Simulation summary

We ran PET-OMat-S (machine-learned potential) on ordered Mg0.5Hg0.5Se0.5Te0.5 (R3m) and found that its energy of formation is -0.6 eV per atom. We ran MACE-MPA-0 (machine-learned potential) on ordered Sn0.5Si0.5O2 (I-4) and found that its energy of formation is -2.2 eV per atom. When NiCuAl2 (P2/m) is calculated with r2SCAN meta-GGA (remark: doubtful: it includes the strain energy of another functional's geometry), the energy of formation is -0.3 eV per atom. When BiTiO3 (P4mm) is calculated with MACE-MPA-0 (machine-learned potential) (remark: doubtful: it includes the strain energy of another functional's geometry), the energy of formation is -2.2 eV per atom. When SnSi4CGe4 (R3m) is calculated with r2SCAN meta-GGA, the energy of formation is 0.3 eV per atom. We ran rSCAN on Pb2TiSnO6 (P4/mmm) (remark: doubtful: it includes the strain energy of another functional's geometry) and found that its energy of formation is -2.1 eV per atom. We ran DFT (PBE) on WReSe4 (P-6m2) (remark: doubtful: it includes the strain energy of another functional's geometry) and found that its energy of formation is -0.3 eV per atom. We ran DFT (PBEsol) on Fe2Pt3Mn3 (P4mm) (remark: doubtful) and found that its energy of formation is -0.1 eV per atom.